Simulation summary

We ran SevenNet-l3i5 (machine-learned potential) on ordered W<sub>0.5</sub>Mo<sub>0.5</sub> (R-3m) (9 GPa) (remark: doubtful: it relaxed to a cell whose proportions differ from the given one's by over 8%) and found that its volume is 15.8 Å³/atom.

When RuAl2B6 (R-3m) is calculated with MACE-MPA-0 (machine-learned potential), the volume is 8.4 Å³/atom.

When SnGe3 (P3m1) is calculated with PET-MAD-S 1.6 (machine-learned potential), the lowest optical phonon at the zone centre (negative if imaginary) is 39.51 cm⁻¹.

When Al2NP (P3m1) is calculated with PBE0, the calculated band gap is 1.27 eV.